Formula & Space group & Method & Remark & Result \\
\hline
HfPdCoGa & F$\bar{4}$3m, cubic & DFT (PBEsol) & - & density of states within about 0.2 eV of the Fermi level 0.737 states/eV per atom; mean Fermi velocity 3.473 10⁵ m/s; spin polarisation near the Fermi level -10.42 %; shear modulus (Hill average) 26.03 GPa; Young's modulus (Hill average) 74.46 GPa; elastic constant C11 189.6 GPa \\
SrCaO$_{4}$ & C2/m, monoclinic & PBEsol+D3(BJ) & doubtful: it includes the strain energy of another functional's geometry & formation energy -2.07 eV per atom \\